First-principles data

Within r²SCAN, Mn3S8Ti3 (R-3m) is found to have a resistivity–mean free path product along the worst axis of 525 ×10⁻¹⁶ Ω m² and a transport spin polarisation of -100 %.
Within r²SCAN, La6MgY (P4/mmm) is found to have a resistivity–mean free path product along the worst axis of 28.3 ×10⁻¹⁶ Ω m².
SrZn2InSn (I4mm) was studied in r²SCAN, where its resistivity–mean free path product along the worst axis equals 42.6 ×10⁻¹⁶ Ω m².
Within r²SCAN, GeNdSi (Imma) is found to have a resistivity–mean free path product along the worst axis of 22.5 ×10⁻¹⁶ Ω m².
AcH9Re (P63/mmc) was studied in r²SCAN, where its resistivity–mean free path product along the worst axis equals 298 ×10⁻¹⁶ Ω m².
Within r²SCAN, La3Rh2Zn9 (Immm) is found to have a resistivity–mean free path product along the worst axis of 29.3 ×10⁻¹⁶ Ω m².
AuBa2Sn (P4/mmm) was studied in r²SCAN, where its resistivity–mean free path product along the worst axis equals 49.9 ×10⁻¹⁶ Ω m².
GaMg (P4/mmm) was studied in r²SCAN, where its resistivity–mean free path product along the worst axis equals 8.38 ×10⁻¹⁶ Ω m².
Au4GeBi2 (P21/m) was studied in r²SCAN, where its resistivity–mean free path product along the worst axis equals 24.9 ×10⁻¹⁶ Ω m².
Within r²SCAN, FeRh9Ti2 (P4/mmm) is found to have a resistivity–mean free path product along the worst axis of 10.6 ×10⁻¹⁶ Ω m² and a transport spin polarisation of -7 %.
Mn4Ga2CN (P-3m1) was studied in r²SCAN, where its resistivity–mean free path product along the worst axis equals 158 ×10⁻¹⁶ Ω m².
Within r2SCAN+rVV10, Ba2ScP2 (Ibam) is found to have a resistivity–mean free path product along the worst axis of 39.7 ×10⁻¹⁶ Ω m².